r²SCAN run on β-NaFeO2-type magnesium tin nitride finished: theoretical density = 5.10 g/cc, energy relative to the most stable decomposition products = -111 meV per atom, cohesive energy = 4.14 eV/atom
r²SCAN run on HgNi2Y2 (Immm) finished: theoretical density = 8.43 g/cc, energy relative to the most stable decomposition products = 52 meV per atom, cohesive energy = 4.04 eV/atom, density of states at the Fermi level = 0.66 per eV per atom
r²SCAN run on Mo2Er2Si2C (C2/m) finished: theoretical density = 8.22 g/cc, energy relative to the most stable decomposition products = -24 meV per atom, density of states at the Fermi level = 0.23 per eV per atom
r²SCAN run on AlSrGeF (P3m1) finished: theoretical density = 4.14 g/cc, energy relative to the most stable decomposition products = 124 meV per atom, cohesive energy = 4.31 eV/atom